Simulation summary

4H-SiC [P6$_3$mc], gallium-fluorine pair (Ga$_{\mathrm{Si}}$–F$_{\mathrm{i}}$), 4H polytype, charge -1, spin 1/2, on the hexagonal site of Si, about C1 symmetry, nucleus: C with 3 Si at 1.85 to 1.87 Å and 1 Ga at 1.93 Å, 3.45 Å from the atom with the most spin / HSE06 (remark: this charge is never the stable one) / smallest-magnitude principal value of the ¹³C hyperfine tensor 5.41 MHz / intermediate-magnitude principal value of the ¹³C hyperfine tensor 5.48 MHz / largest-magnitude principal component of the carbon-13 HFC tensor 20.4 MHz / core spin-polarisation contribution to the ¹³C Fermi contact term -5.34 MHz